DFT results

compound	space group	case	theory	remark	result
ScGaAl₂N₄	#156	-	PET-OMat-S (machine-learned potential)	without LO-TO splitting	highest Γ-point phonon frequency 750 cm^-1
Ga₂NSb	#115	-	PBEsol	-	mean carrier speed at the Fermi energy 6.413 10⁵ m/s
Cd2PI	P3m1	-	PET-OMAD-S (machine-learned potential)	-	elastic stiffness coefficient c44 6.13 GPa; Poisson's ratio ν_H in the Hill approximation 0.328
TaNbCo4	F-43m	-1% uniaxial strain along [001]	PET-OMat-S (machine-learned potential)	-	atomic volume 12.6 Å3/atom
Sc₂InAlN₄	#47	+1.5% biaxial strain in the (001) plane	PBEsol	-	atomic volume 11.1 Å3/atom
RbFeAs₃O₉	#188	-	r²SCAN	-	magnetic moment per atom 0.00 μB per atom
PtNiSi₂	#6	+4.5% shear strain between [100] and [010]	PBEsol	-	density of states within about 0.4 eV of the Fermi energy 0.241 states/eV per atom; strain energy per atom 8.672 meV per atom; shear stress σ_s 4.759 GPa
PbGeS2Se2	-	sheet, +2.4% biaxial strain in its plane	PBE	-	work function Φ 6.06 eV